DFT results

crystal, symmetry, functional, Curie-Weiss temperature θCW [K], measured
technetium tetrachloride (TcCl₄), "Pbca, #61", r2SCAN+rVV10, -30, "Curie-Weiss temperature = -57 K (crude Curie-Weiss fit to three higher-temperature points, magnetic susceptibility)"
gadolinium(III) chloride (GdCl₃), "P6₃/m, #176", DFT (r2SCAN), 3.8, Curie-Weiss temperature = 2.6 K
C₆H₁₂MnO₁₄P₂, "P1̄, #2", r2SCAN+U+rVV10, -2.2, -
ZnMnTeO₆, "P3̄1c, #163", r2SCAN+U, -12, -